First-principles data

When Sc at an interstitial site (Sc(i)) in Si-I (charge +2, spin 1/2, about C3v symmetry, nucleus: Si with 4 Si at 2.33 to 2.48 Å and 1 Sc at 2.49 Å, 2.49 Å from the atom with the most spin) is calculated with r²SCAN on HSE06 geometries (remark: the isotropic part lacks core polarization), the isotropic hyperfine interaction with the ²⁹Si nucleus is -60.7 MHz and the axial component b of the ²⁹Si hyperfine tensor (A∥ = a + 2b) is -4.15 MHz. When N on C's site next to a vacancy of Si in 3C-SiC (space group F-43m) (3C polytype, charge 0, spin 3/2, about C3v symmetry, nucleus: Si with 4 C at 1.88 to 1.89 Å, 4.6 Å from the atom with the most spin, mean of 3 alike) is calculated with HSE06 (remark: a state with opposed spins is lower; not HSE06's ground state; the isotropic part lacks core polarization), the isotropic hyperfine interaction with the ²⁹Si nucleus is -2.08 MHz and the axial component b of the ²⁹Si hyperfine tensor (A∥ = a + 2b) is -0.46 MHz.